{"compound": "Bi2OS2", "space_group": "P4/nmm", "method": "r2SCAN+rVV10", "density [g cm⁻³]": 7.63, "decomposition energy (negative if stable) [meV/atom]": -5, "cohesive energy Ec [eV atom⁻¹]": 3.61}
{"compound": "Ni2GeMoRe2O14", "space_group": "No. 163", "method": "r2SCAN+U+rVV10", "density [g cm⁻³]": 5.87, "decomposition energy (negative if stable) [meV/atom]": 79}
{"compound": "Sm6WO12", "space_group": "No. 148", "method": "DFT-r2SCAN", "density [g cm⁻³]": 7.70}
{"compound": "RbZr4Cl5", "space_group": "No. 13", "method": "r2SCAN+rVV10", "density [g cm⁻³]": 4.18, "decomposition energy (negative if stable) [meV/atom]": 40, "cohesive energy Ec [eV atom⁻¹]": 4.82, "density of states at the Fermi level [per eV per atom]": 0.11}
{"compound": "Li2Ni2Ga3", "space_group": "No. 160", "method": "DFT-r2SCAN", "density [g cm⁻³]": 6.45, "decomposition energy (negative if stable) [meV/atom]": 109, "cohesive energy Ec [eV atom⁻¹]": 3.28, "density of states at the Fermi level [per eV per atom]": 0.31}
{"compound": "In2SiF6", "space_group": "Fm-3m", "method": "r2SCAN+rVV10", "density [g cm⁻³]": 4.25, "decomposition energy (negative if stable) [meV/atom]": 26, "cohesive energy Ec [eV atom⁻¹]": 4.44}
{"compound": "YTiAl", "space_group": "No. 139", "method": "DFT-r2SCAN", "density [g cm⁻³]": 3.98, "decomposition energy (negative if stable) [meV/atom]": 77, "cohesive energy Ec [eV atom⁻¹]": 4.41, "density of states at the Fermi level [per eV per atom]": 0.83}
{"compound": "Cs5SbO5", "space_group": "No. 33", "method": "DFT-r2SCAN", "density [g cm⁻³]": 4.80, "decomposition energy (negative if stable) [meV/atom]": 18, "cohesive energy Ec [eV atom⁻¹]": 3.36}
{"compound": "Ni8OSe15", "space_group": "P1", "method": "DFT-r2SCAN", "density [g cm⁻³]": 6.36, "decomposition energy (negative if stable) [meV/atom]": 64, "cohesive energy Ec [eV atom⁻¹]": 3.57}
{"compound": "Hg3Zn3Se4S2", "space_group": "No. 113", "method": "r2SCAN+rVV10", "density [g cm⁻³]": 6.77, "decomposition energy (negative if stable) [meV/atom]": 45, "cohesive energy Ec [eV atom⁻¹]": 2.56}
{"compound": "PbMgIn4Te4I4", "space_group": "No. 156", "method": "r2SCAN+rVV10", "density [g cm⁻³]": 5.50, "decomposition energy (negative if stable) [meV/atom]": 10, "cohesive energy Ec [eV atom⁻¹]": 2.90}
{"compound": "WSi2P4", "space_group": "No. 11", "method": "DFT-r2SCAN", "density [g cm⁻³]": 4.50, "decomposition energy (negative if stable) [meV/atom]": 61, "cohesive energy Ec [eV atom⁻¹]": 4.66, "density of states at the Fermi level [per eV per atom]": 0.08}
{"compound": "La4Ni14Br", "space_group": "Cmmm", "method": "DFT-r2SCAN", "density [g cm⁻³]": 7.45, "decomposition energy (negative if stable) [meV/atom]": 84, "cohesive energy Ec [eV atom⁻¹]": 4.64, "density of states at the Fermi level [per eV per atom]": 0.61}
{"compound": "CaSc2TeO7", "space_group": "No. 63", "method": "DFT-r2SCAN", "density [g cm⁻³]": 4.64, "decomposition energy (negative if stable) [meV/atom]": 39, "cohesive energy Ec [eV atom⁻¹]": 5.75}
{"compound": "WCoB", "space_group": "No. 62", "method": "DFT-r2SCAN", "density [g cm⁻³]": 13.92, "decomposition energy (negative if stable) [meV/atom]": -16, "cohesive energy Ec [eV atom⁻¹]": 6.67, "density of states at the Fermi level [per eV per atom]": 0.20, "experiment": "density = 13.69 g/cm³"}
{"compound": "CaCdO2", "space_group": "Fd-3m", "method": "r2SCAN+rVV10", "density [g cm⁻³]": 5.80, "decomposition energy (negative if stable) [meV/atom]": 3, "cohesive energy Ec [eV atom⁻¹]": 4.62}
{"compound": "Na7O3(OH)", "space_group": "Cmc21", "method": "r2SCAN+rVV10", "density [g cm⁻³]": 2.36, "decomposition energy (negative if stable) [meV/atom]": 22, "cohesive energy Ec [eV atom⁻¹]": 3.19}
{"compound": "GaAlTe2", "space_group": "No. 187", "method": "optB86b-vdW", "density [g cm⁻³]": 4.72, "decomposition energy (negative if stable) [meV/atom]": 15}
{"compound": "monoclinic lithium metavanadate", "space_group": "No. 15", "method": "DFT-r2SCAN", "density [g cm⁻³]": 3.03, "decomposition energy (negative if stable) [meV/atom]": -4, "cohesive energy Ec [eV atom⁻¹]": 5.48, "experiment": "density = 3.005 g/cm³ (single crystal, Archimedes)"}
{"compound": "Cu2InGaPb4", "space_group": "No. 46", "method": "DFT-r2SCAN", "density [g cm⁻³]": 10.02, "decomposition energy (negative if stable) [meV/atom]": 113, "cohesive energy Ec [eV atom⁻¹]": 2.98, "density of states at the Fermi level [per eV per atom]": 0.44}
{"compound": "InGaN2", "space_group": "Pna21", "method": "DFT-r2SCAN", "density [g cm⁻³]": 6.63, "decomposition energy (negative if stable) [meV/atom]": 16, "cohesive energy Ec [eV atom⁻¹]": 4.06}
{"compound": "NaLiAl3SbTe4", "space_group": "No. 1", "method": "r2SCAN+rVV10", "density [g cm⁻³]": 3.97, "decomposition energy (negative if stable) [meV/atom]": 58, "cohesive energy Ec [eV atom⁻¹]": 3.32}
{"compound": "Tl2ReTc3O16", "space_group": "No. 2", "method": "r2SCAN+rVV10", "density [g cm⁻³]": 5.32, "decomposition energy (negative if stable) [meV/atom]": 21, "cohesive energy Ec [eV atom⁻¹]": 4.96}
{"compound": "4H-gallium(III) nitride", "method": "DFT-r2SCAN", "density [g cm⁻³]": 6.11, "decomposition energy (negative if stable) [meV/atom]": -642, "cohesive energy Ec [eV atom⁻¹]": 4.46, "experiment": "GaN (wurtzite, P63mc): cohesive energy = 4.64 eV per atom; GaN (zincblende, wurtzite): density = 6.1 g/cm³ (300 K)"}
{"compound": "RbSm2CuS4", "space_group": "Cmcm", "method": "r2SCAN+rVV10", "density [g cm⁻³]": 4.98, "decomposition energy (negative if stable) [meV/atom]": -22}
{"compound": "Mg2Cd2TeS3", "space_group": "No. 31", "method": "r2SCAN+rVV10", "density [g cm⁻³]": 3.97, "decomposition energy (negative if stable) [meV/atom]": 84, "cohesive energy Ec [eV atom⁻¹]": 3.34}
{"compound": "MgCu2Si2", "space_group": "No. 139", "method": "DFT-r2SCAN", "density [g cm⁻³]": 4.63, "cohesive energy Ec [eV atom⁻¹]": 3.85, "density of states at the Fermi level [per eV per atom]": 0.32}
{"compound": "Hf3SnC2Sb", "space_group": "No. 160", "method": "DFT-r2SCAN", "density [g cm⁻³]": 10.08, "decomposition energy (negative if stable) [meV/atom]": 78, "cohesive energy Ec [eV atom⁻¹]": 6.47, "density of states at the Fermi level [per eV per atom]": 0.33}
{"compound": "LaHfN2", "space_group": "No. 166", "method": "DFT-r2SCAN", "density [g cm⁻³]": 10.02, "decomposition energy (negative if stable) [meV/atom]": -10, "cohesive energy Ec [eV atom⁻¹]": 6.74, "density of states at the Fermi level [per eV per atom]": 0.27}
{"compound": "K4IrAgSn9", "space_group": "Fmm2", "method": "r2SCAN+rVV10", "density [g cm⁻³]": 4.88, "decomposition energy (negative if stable) [meV/atom]": 70, "cohesive energy Ec [eV atom⁻¹]": 3.26}
{"compound": "YSc3Hf5Ge8Se24", "space_group": "No. 8", "method": "r2SCAN+D4", "density [g cm⁻³]": 5.87, "decomposition energy (negative if stable) [meV/atom]": 18, "density of states at the Fermi level [per eV per atom]": 0.13}
{"compound": "Pd2VO6", "space_group": "No. 136", "method": "DFT-r2SCAN", "density [g cm⁻³]": 6.42, "decomposition energy (negative if stable) [meV/atom]": 47, "cohesive energy Ec [eV atom⁻¹]": 4.53}